{"formula": "ordered Cd0.75Zn0.25Se0.25Te0.75", "sg": "Cm, No. 8", "xc": "r2SCAN meta-GGA", "volume [Å³ per atom]": 31.8}
{"formula": "NaAlSeS", "sg": "C2, No. 5", "xc": "DFT-LDA", "remark": "doubtful: it relaxed to a cell whose proportions differ from the given one's by over 8%", "hole mass (harmonic mean over directions) [m_e]": 0.586, "shear modulus (Hill average) [GPa]": 14.80, "Young's modulus (Hill average) [GPa]": 37.50, "highest zone-centre vibration of the computed cell [cm⁻¹]": 476.4, "energy of mixing from NaAlSe2 and NaAlS2 in the C2/c structure [meV/atom]": 6.434, "Poisson's ratio (Hill average)": 0.267}
{"formula": "Ba3SrNb2O9", "sg": "P-3m1, No. 164", "case": "uniaxial strain ε = +2% along [11-20]", "xc": "DD-RSH-CAM", "calculated band gap [eV]": 5.64}
{"formula": "Au5Cu", "sg": "P-62m", "xc": "r2SCAN+SOC", "volume [Å³ per atom]": 16.5}
{"formula": "Zn2C3", "sg": "C2/m", "xc": "r2SCAN+SOC", "remark": "doubtful: it includes the strain energy of another functional's geometry", "formation energy [eV per atom]": 0.51}
{"formula": "MgAgSn", "sg": "P63/mmc", "xc": "HSE06 hybrid DFT", "remark": "doubtful: it relaxed to a cell whose proportions differ from the given one's by over 8%", "calculated band gap [eV]": 0.00}
{"formula": "TiPd3Au2", "sg": "Cmmm, No. 65", "xc": "HSE06 hybrid DFT", "density of states within about 0.2 eV of the Fermi level [states/eV per atom]": 0.344}
{"formula": "Sn2HfSiO6", "sg": "R3, No. 146", "case": "biaxially strained by -2% in the (0001) plane", "xc": "rVV10", "lowest optical phonon at the zone centre (negative if imaginary) [cm⁻¹]": 112.0}
{"formula": "Ga3B4P7", "sg": "I-4m2, No. 119", "case": "at p = 6 GPa", "xc": "MACE-MPA-0 (machine-learned potential)", "remark": "without LO-TO splitting", "highest zone-center phonon [cm⁻¹]": 542}
{"formula": "YLaPdCu", "sg": "F-43m, No. 216", "xc": "MS1", "volume [Å³ per atom]": 22.8}
{"formula": "Cs2IrClBr5", "sg": "I4mm, No. 107", "xc": "PET-OMat-S (machine-learned potential)", "volume [Å³ per atom]": 36.2}
{"formula": "ordered Ge0.5Si0.5C", "sg": "R3m, No. 160", "case": "[1-100], [0001] shear strain component = +1.2%", "xc": "PBEsol on HSE06 bands with spin–orbit coupling", "remark": "doubtful", "electron mobility at 300 K (mean over directions) [cm²/(V s)]": 946.4, "hole mobility at 300 K (mean over directions) [cm²/(V s)]": 325.9}
{"formula": "BaSrCu2S2F2", "sg": "P4mm", "xc": "PET-MAD-S 1.6 (machine-learned potential)", "elastic constant C44 [GPa]": 36.32, "Poisson's ratio (Hill average)": 0.302, "longitudinal speed of sound in a polycrystal [km/s]": 4.542, "transverse speed of sound in a polycrystal [km/s]": 2.418, "elastic Debye temperature [K]": 307.8}
{"formula": "δ-AuSn", "sg": "P63/mmc", "case": "+1% uniaxial strain along [0001], other dimensions held", "xc": "HSE06 hybrid DFT", "lowest optical phonon at the zone centre (negative if imaginary) [cm⁻¹]": 51.74}
{"formula": "Ca6HfO8", "sg": "Fm-3m, No. 225", "xc": "WC", "calculated smallest direct gap [eV]": 4.061}
{"formula": "Li2CdSiSe2STe", "sg": "Cm, No. 8", "case": "biaxially strained by +0.8% in the (001) plane", "xc": "r2SCAN meta-GGA", "static dielectric constant": 8.5}
{"formula": "Zr4Si2CN", "sg": "P-3m1, No. 164", "case": "biaxially strained by -1.5% in the (0001) plane", "xc": "DFT (PBEsol)", "calculated band gap [eV]": 0.00}
{"formula": "PtNi", "sg": "R-3m, No. 166", "case": "in the CuNi lattice", "xc": "optB86b-vdW", "calculated band gap [eV]": 0.00, "expt.": "unstrained Pt0.5Ni0.5 (alloy, disordered fcc, Fm-3m): band gap 0 eV (a metal, no gap)"}
{"formula": "MgZnGa", "sg": "I4mm", "xc": "DFT (PBEsol)", "lowest optical phonon at the zone centre (negative if imaginary) [cm⁻¹]": 125.6}
{"formula": "Pd3Zn", "sg": "I4/mmm, No. 139", "xc": "DFT (PBEsol)", "density of states within about 0.2 eV of the Fermi level [states/eV per atom]": 0.856, "mean Fermi velocity [10⁵ m/s]": 2.669}
{"formula": "SrTi2Pt2", "sg": "I4/mmm, No. 139", "case": "in the SrZr2Pt2 lattice", "xc": "PBEsol+DMFT", "calculated band gap [eV]": 0.00}
{"formula": "Sr4CaTe5", "sg": "I4/mmm", "xc": "HSE06 hybrid DFT", "volume [Å³ per atom]": 36.6}
{"formula": "RhNiSi4", "sg": "R-3m, No. 166", "xc": "WC", "calculated band gap [eV]": 0.00}
{"formula": "Li2CdGeSe2Te2", "sg": "C2, No. 5", "xc": "TPSS", "calculated band gap [eV]": 1.15}